Simulation summary

binary-encounter-Bethe (BEB) theory on G0W0 levels//ωB97X-D3(BJ) run on gaseous PdF(acac), name: (acetylacetonato)fluoropalladium (remark: not checked against measurements) finished: total electron-impact ionization cross section at 10 eV = 0.104 Å², total electron-impact ionization cross section at 12 eV = 0.835 Å², total electron-impact ionization cross section at 15 eV = 2.71 Å², total electron-impact ionization cross section at 20 eV = 7.22 Å², total electron-impact ionization cross section at 30 eV = 14.1 Å², total electron-impact ionization cross section at 50 eV = 20.4 Å²
binary-encounter-Bethe (BEB) theory on Hartree-Fock orbitals with an ωB97M-V threshold run on gaseous Nb(iPr)Cl4, name: tetrachloro(isopropyl)niobium (remark: not checked against measurements) finished: total electron-impact ionization cross section at 10 eV = 0.0188 Å², total electron-impact ionization cross section at 12 eV = 0.294 Å², total electron-impact ionization cross section at 15 eV = 2.19 Å², total electron-impact ionization cross section at 20 eV = 7.80 Å², total electron-impact ionization cross section at 30 eV = 15.6 Å², total electron-impact ionization cross section at 50 eV = 22.0 Å²
binary-encounter-Bethe (BEB) theory on Hartree-Fock orbitals with an ωB97M-V threshold run on gaseous Se(NHMe)(NEtMe), name: (ethylmethylamido)(methylamido)selenium (remark: not checked against measurements) finished: total electron-impact ionization cross section at 10 eV = 0.563 Å², total electron-impact ionization cross section at 12 eV = 1.45 Å², total electron-impact ionization cross section at 15 eV = 3.23 Å², total electron-impact ionization cross section at 20 eV = 7.27 Å², total electron-impact ionization cross section at 30 eV = 13.4 Å², total electron-impact ionization cross section at 50 eV = 18.4 Å²
binary-encounter-Bethe (BEB) theory on G0W0 levels//ωB97X-D3(BJ) run on gaseous AsI, name: arsenic monoiodide (remark: not checked against measurements) finished: total electron-impact ionization cross section at 10 eV = 0.351 Å², total electron-impact ionization cross section at 12 eV = 1.45 Å², total electron-impact ionization cross section at 15 eV = 3.53 Å², total electron-impact ionization cross section at 20 eV = 6.05 Å², total electron-impact ionization cross section at 30 eV = 8.82 Å², total electron-impact ionization cross section at 50 eV = 10.1 Å²
binary-encounter-Bethe (BEB) theory on G0W0 levels//ωB97X-D3(BJ) run on gaseous C6HF5, name: pentafluorobenzene (remark: not checked against measurements) finished: total electron-impact ionization cross section at 10 eV = 0.0125 Å², total electron-impact ionization cross section at 12 eV = 0.386 Å², total electron-impact ionization cross section at 15 eV = 1.09 Å², total electron-impact ionization cross section at 20 eV = 3.15 Å², total electron-impact ionization cross section at 30 eV = 7.90 Å², total electron-impact ionization cross section at 50 eV = 13.0 Å²
binary-encounter-Bethe (BEB) theory on G0W0 levels//ωB97X-D3(BJ) run on gaseous GaMe2(OMe), name: methoxodimethylgallium (remark: not checked against measurements) finished: total electron-impact ionization cross section at 10 eV = 0.00191 Å², total electron-impact ionization cross section at 12 eV = 0.517 Å², total electron-impact ionization cross section at 15 eV = 1.75 Å², total electron-impact ionization cross section at 20 eV = 5.00 Å², total electron-impact ionization cross section at 30 eV = 9.58 Å², total electron-impact ionization cross section at 50 eV = 13.5 Å²
binary-encounter-Bethe (BEB) theory on G0W0 levels//ωB97X-D3(BJ) run on gaseous SiI3, name: triiodosilyl radical (remark: not checked against measurements) finished: total electron-impact ionization cross section at 10 eV = 0.335 Å², total electron-impact ionization cross section at 12 eV = 2.49 Å², total electron-impact ionization cross section at 15 eV = 6.58 Å², total electron-impact ionization cross section at 20 eV = 11.8 Å², total electron-impact ionization cross section at 30 eV = 17.5 Å², total electron-impact ionization cross section at 50 eV = 20.3 Å²
binary-encounter-Bethe (BEB) theory on Hartree-Fock orbitals with an ωB97M-V threshold run on gaseous InCp3, name: tris(cyclopentadienyl)indium (remark: not checked against measurements) finished: total electron-impact ionization cross section at 10 eV = 1.76 Å², total electron-impact ionization cross section at 12 eV = 4.14 Å², total electron-impact ionization cross section at 15 eV = 7.52 Å², total electron-impact ionization cross section at 20 eV = 14.7 Å², total electron-impact ionization cross section at 30 eV = 25.6 Å², total electron-impact ionization cross section at 50 eV = 34.8 Å²
binary-encounter-Bethe (BEB) theory on G0W0 levels//ωB97X-D3(BJ) run on gaseous MoH4, name: molybdenum tetrahydride (remark: not checked against measurements) finished: total electron-impact ionization cross section at 10 eV = 0.0489 Å², total electron-impact ionization cross section at 12 eV = 0.335 Å², total electron-impact ionization cross section at 15 eV = 1.84 Å², total electron-impact ionization cross section at 20 eV = 3.92 Å², total electron-impact ionization cross section at 30 eV = 6.21 Å², total electron-impact ionization cross section at 50 eV = 7.58 Å²
binary-encounter-Bethe (BEB) theory on G0W0 levels//ωB97X-D3(BJ) run on gaseous WS2, name: tungsten disulfide (remark: not checked against measurements; a ground state's spin is unsure) finished: total electron-impact ionization cross section at 10 eV = 0.361 Å², total electron-impact ionization cross section at 12 eV = 1.68 Å², total electron-impact ionization cross section at 15 eV = 4.43 Å², total electron-impact ionization cross section at 20 eV = 7.83 Å², total electron-impact ionization cross section at 30 eV = 11.8 Å², total electron-impact ionization cross section at 50 eV = 14.0 Å²
binary-encounter-Bethe (BEB) theory on G0W0 levels//ωB97X-D3(BJ) run on gaseous In(iPr)3, name: triisopropylindium (remark: not checked against measurements) finished: total electron-impact ionization cross section at 10 eV = 0.786 Å², total electron-impact ionization cross section at 12 eV = 1.70 Å², total electron-impact ionization cross section at 15 eV = 5.15 Å², total electron-impact ionization cross section at 20 eV = 12.5 Å², total electron-impact ionization cross section at 30 eV = 22.9 Å², total electron-impact ionization cross section at 50 eV = 31.1 Å²
binary-encounter-Bethe (BEB) theory on G0W0 levels//ωB97X-D3(BJ) run on gaseous SeMe(iPr), name: isopropyl(methyl)selenium (remark: not checked against measurements) finished: total electron-impact ionization cross section at 10 eV = 0.543 Å², total electron-impact ionization cross section at 12 eV = 1.34 Å², total electron-impact ionization cross section at 15 eV = 3.21 Å², total electron-impact ionization cross section at 20 eV = 7.14 Å², total electron-impact ionization cross section at 30 eV = 12.5 Å², total electron-impact ionization cross section at 50 eV = 16.5 Å²
binary-encounter-Bethe (BEB) theory on Hartree-Fock orbitals with an ωB97M-V threshold run on gaseous BMe3(PH3), name: trimethyl(phosphine)boron (remark: not checked against measurements) finished: total electron-impact ionization cross section at 10 eV = 0.0397 Å², total electron-impact ionization cross section at 12 eV = 0.772 Å², total electron-impact ionization cross section at 15 eV = 2.31 Å²
binary-encounter-Bethe (BEB) theory on G0W0 levels//ωB97X-D3(BJ) run on gaseous WOF2, name: difluorooxotungsten (remark: not checked against measurements) finished: total electron-impact ionization cross section at 10 eV = 0.172 Å², total electron-impact ionization cross section at 12 eV = 0.507 Å², total electron-impact ionization cross section at 15 eV = 1.06 Å², total electron-impact ionization cross section at 20 eV = 2.54 Å², total electron-impact ionization cross section at 30 eV = 5.01 Å², total electron-impact ionization cross section at 50 eV = 7.32 Å²
binary-encounter-Bethe (BEB) theory on G0W0 levels//ωB97X-D3(BJ) run on gaseous SbH2, name: antimony dihydride (remark: not checked against measurements) finished: total electron-impact ionization cross section at 10 eV = 0.221 Å², total electron-impact ionization cross section at 12 eV = 0.845 Å², total electron-impact ionization cross section at 15 eV = 2.08 Å², total electron-impact ionization cross section at 20 eV = 3.66 Å², total electron-impact ionization cross section at 30 eV = 5.40 Å², total electron-impact ionization cross section at 50 eV = 6.12 Å²
binary-encounter-Bethe (BEB) theory on G0W0 levels//ωB97X-D3(BJ) run on gaseous Si(GeH3)(NMe2)3, name: tris(dimethylamino)(germyl)silane (remark: not checked against measurements) finished: total electron-impact ionization cross section at 10 eV = 0.793 Å², total electron-impact ionization cross section at 12 eV = 2.15 Å², total electron-impact ionization cross section at 15 eV = 5.69 Å², total electron-impact ionization cross section at 20 eV = 13.4 Å², total electron-impact ionization cross section at 30 eV = 24.4 Å², total electron-impact ionization cross section at 50 eV = 32.7 Å²